DFT results

- ordered W₀.₅Mo₀.₅Si₀.₅Ge₁.₅(010) surface [Cm, no. 8], d_slab = 6.5 Å: r2SCAN mean distance to the nearest neighbour 2.574 Å, distance between the film's outermost nuclei 5.128 Å, shortest distance between two atoms 2.489 Å